First-principles data

Ag4As (space group #87) by r²SCAN -> elastic stiffness constant C16 -7.4 GPa
CuTaO3 (space group #62) by r²SCAN -> shear modulus 72.8 GPa, modulus of elasticity 194 GPa, Poisson's ratio σ 0.34, calculated density 8.66 g cm⁻³, K 192 GPa, universal anisotropy factor AU 1.7
V2Ru (space group #164) by r²SCAN -> volume per atom 13.2 A^3/atom
75R-carborundum by HSE06 -> calculated minimum direct band gap 4.09 eV, calculated band-gap energy (incl. SOC) 2.86 eV; vs measured: SiC (3C, F-43m): smallest direct gap = 6.0 eV (298 K); SiC (6H, P63mc): band gap = 3.03 eV
ordered CrBr0.5Cl1.5 (space group #6) by r2SCAN+U+rVV10 -> volume per atom 23.8 A^3/atom
Sr3O2(SO4) (space group Cmc21) by r²SCAN -> valence-band separation Ev1 − Ev2 0.33 eV
Cr3TaS8 (space group #166) by r²SCAN -> shortest Cr–S bond length 2.37 Å, shortest Ta–S bond length 2.44 Å
barium zinc divanadate (space group #14) by r²SCAN -> effective mass of electrons at an angle of 3° to the crystallographic a axis 2.4 m0, me*[010] 25 m0, conduction-band effective mass at 3° from the normal to the (001) plane 26 m0
Cs3CeAc2O6 (space group #12) by r2SCAN+U shifted to the HSE06 gap -> calculated E_onset − Eg 1.07 eV, optical absorption edge at 10 μm⁻¹ (direct transitions only) 5.78 eV, absorption coefficient at 589 nm from direct transitions 0.71 per μm, theoretical maximum power conversion efficiency of a 0.5 μm thick solar cell from direct absorption 15.4 %
Fe4Ni15Al (space group #123) by r²SCAN -> total magnetic moment per atom 1.11 Bohr magnetons per atom
NaVO2(IO3)2·H2O (space group P21) by r2SCAN+rVV10 -> V NQCC (absolute value) 5.83 MHz, highest-frequency V NQR line 1.18 MHz
Rh4GaGe3 (space group R3) by r²SCAN -> calculated energy band gap 0.00 eV
CaZnAl (space group Imm2) by r²SCAN -> spectral width of the indefinite-permittivity range 0.00 eV, average interband ε₂ between 800 and 2500 nm 32
La2IrSn (space group #11), Mössbauer signal from 119Sn nuclei by r²SCAN -> isomer shift at Sn nuclei (CaSnO3 or SnO2 standard) 2.03 mm/s, Sn Mössbauer ΔEQ -1.56 mm/s, electric field gradient Vzz at Sn 18.3 ×10²¹ V/m², η of the EFG at Sn 0.45
Sc5Mg4Ag (space group #123) by r²SCAN -> ΔEf -0.08 eV/atom
GaV4Te8 (space group #216) by r2SCAN+rVV10 -> total magnetic moment per atom 0.54 Bohr magnetons per atom